Calculated properties

According to r2SCAN meta-GGA, NaSc₃B₄Sb₂ in P-3m1 has a total magnetic moment per atom of 0.00 μB per atom.